Simulation summary

Formula	Symmetry	Case	Functional	Remark	Result
CoWP2	P63/mmc	(11-20) surface, 8.2 Å film	r²SCAN	-	electronic DOS in a window of about ±0.2 eV centered on the Fermi energy 0.634 states/eV per atom
W2MoSe2Te4	P3m1	neutral Mo vacancy, 36-atom cell, from the pure elements	r2SCAN+rVV10	doubtful	defect formation energy 3.10 eV
BiSn2In9	P4/mmm, no. 123	neutral carbon at an interstitial site, 24-atom simulation cell, with respect to the elemental phases	r²SCAN	doubtful: the cells may differ in a second way, such as a distortion that only some of them made, so their differences needn't come from the stated change	defect formation energy 2.62 eV
Al4NiLa2Ge2	I4/mmm, no. 139	-	r²SCAN	-	unit cell dimension a 4.262 angstrom; unit cell dimension c 19.98 angstrom; ρ_calc 5.396 g/cm^3; average nearest-neighbor distance 2.684 angstrom; closest atom–atom distance 2.490 angstrom
GdTi15C16	Im-3m	-	HSEsol	-	electronic DOS in a window of about ±0.4 eV centered on the Fermi energy 0.120 states/eV per atom; spin polarisation near the Fermi level 1.47 %; maximum site-projected spin moment 6.880 μ_B
Sn2InLa6	P-62m, no. 189	(10-10)-oriented surface, 15.0 Å thick layer	HSE	doubtful: it includes the strain energy of another functional's geometry	surface formation energy 0.84 J/m^2
BiSc2Ba3O9	P-3m1, no. 164	neutral scandium on the barium site (site 1 of 2), 30-atom simulation cell, with respect to the elemental phases	GGA-PBEsol	-	defect formation energy -1.67 eV
K4BeP2	R-3m	Sb substituting for P, 1 in 14	HSE	-	calculated largest energy gap near the Fermi level 1.788 eV; calculated E_gap (HOMO-LUMO) 1.788 eV
Ba5P4	Cmce, no. 64	barium-site lanthanum (14-fold site), 1 out of 20	GGA-PBEsol	-	calculated largest energy gap near the Fermi level 0.501 eV; calculated E_gap (HOMO-LUMO) 0.113 eV
PbGeSn4S4TeSe	Cm, no. 8	-	PET-MAD-S 1.6 (machine-learned potential)	doubtful: the cell and its end members may not have kept one structure	enthalpy of mixing ΔH_mix from the Cm end members Pb2Sn4S4TeSe and Ge2Sn4S4TeSe 7.055 meV per atom
ThNa2F6	P321, no. 150	fluorine-site chlorine (3-fold site), 1 out of 18	GGA-PBEsol	-	substitution energy 2.27 eV
Ir3Cr	Pm-3m, no. 221	-	GGA-PBEsol	-	total magnetic moment per atom 0.28 μ_B/atom